DFT results

* interstitial O in a stack of amorphous HfO2 and amorphous SiO2 between TiN(001) electrodes with 1.7 more O per nm², 10.9 Å from the electrode's outer plane at interface 2 (with the amorphous SiO2) and 0.1 Å from the boundary between the oxides, in the amorphous HfO2, 8.6×10¹³ per cm²: LAK (remark: one site in one model; the defect moves or rebonds away from this site) defect charge state q at the Fermi level of the electrode -2 e, defect-to-electrode electron transfer (Bader charge analysis) -0.97, net Bader charge of the O atom -1.54 e